First-principles data

[HSE06 hybrid DFT] GaIn₃As₂Sb₂ in Pmm2: calculated gap between filled and empty levels = 0.060 eV
[DD-r2SCANH] Lu₃Y₂LaO₉ in Cm, neutral Lu vacancy (V_Lu) (site 2 of 3), 30-atom cell: calculated gap between filled and empty levels = 2.781 eV, net spin moment of the cell = 3 μB, largest spin moment on one atom = 0.884 μB
[B1WC] AlIn₆P₆Sb in R3m, neutral Al antisite on the P site (Al_P) (site 5 of 6), 42-atom cell (remark: doubtful: the moment doesn't fit the electron count, so bands are partly filled on this k-mesh): calculated gap between filled and empty levels = 0.000 eV, net spin moment of the cell = 1 μB, largest spin moment on one atom = 0.128 μB
[HSE06 hybrid DFT] V₂BaO₆ in C2/m, N substituting for O (N_O) (site 2 of 3), 1 in 36: calculated gap between filled and empty levels = 2.655 eV, net spin moment of the cell = 1 μB, largest spin moment on one atom = 0.691 μB